First-principles data

compound; space group; method; density of states at the Fermi energy including spin-orbit interaction [per eV per atom]; E_coh with spin-orbit coupling [eV/atom]
La3Os; Pnma, orthorhombic; r2SCAN meta-GGA; 1.04; 4.99